Simulation summary

We ran r²SCAN on Hf3P4 in I-43d and found that its average DOS within approximately ±0.4 eV of the Fermi level is 0.156 states/eV per atom. We ran r²SCAN on V₃PtS₃Se₅ in P3m1 (with the lattice vectors of Sn₃PtS₃Se₅) and found that its average DOS within approximately ±0.4 eV of the Fermi level is 0.655 states/eV per atom, its spin polarization near EF is 76.90 % and its largest local magnetic moment (spin contribution) is 1.605 μ_B. We ran r²SCAN on TiIrSi in Pnma and found that its average DOS within approximately ±0.4 eV of the Fermi level is 0.609 states/eV per atom, its shear modulus (VRH average) is 112.3 GPa, its Young's modulus (Voigt–Reuss–Hill average) is 289.1 GPa, its ν_VRH is 0.287, its speed of sound (longitudinal, polycrystalline) is 6.064 km s⁻¹ and its transverse elastic wave velocity in the polycrystal is 3.312 km s⁻¹. When ordered Ba₀.₅Ca₀.₅Mg in C2/m is calculated with optB88-vdW, the average DOS within approximately ±0.4 eV of the Fermi level is 0.897 states/eV per atom.